We ran HSE06 hybrid DFT on Be₂SSe (space group P4̄m2) (+2% biaxial strain in the (100) plane, other dimensions held) and found that its calculated minimum direct energy gap is 3.680 eV.
We ran rVV10 on seleninyl fluoride (space group P2₁/m) (at 4 GPa) and found that its lowest zone-centre optic mode frequency (negative when imaginary) is 90.04 1/cm.
When BaGaAlSe4 (space group P4/nbm) is calculated with r2SCAN+rVV10, the average electron effective mass is 0.33 m_0.
When AlNiPt₂ (space group P4/mmm) is calculated with HSE06 hybrid DFT, the stiffness matrix element C13 is 186.7 GPa, the stiffness matrix element C33 is 296.8 GPa, the stiffness matrix element C44 is 93.85 GPa, the VRH Poisson's ratio is 0.337, the isotropic aggregate VP is 4.835 km s⁻¹ and the S-wave velocity of the polycrystalline material is 2.397 km s⁻¹.